Calculated properties

When orthorhombic Sr2LaMg3Pd6Hg3 [F222, No. 22] is calculated with AM05 (remark: doubtful: it includes the strain energy of another functional's geometry), the mixing enthalpy with respect to I-4m2 SrMgPd2Hg and I-4m2 LaMgPd2Hg is 5.163 meV/atom.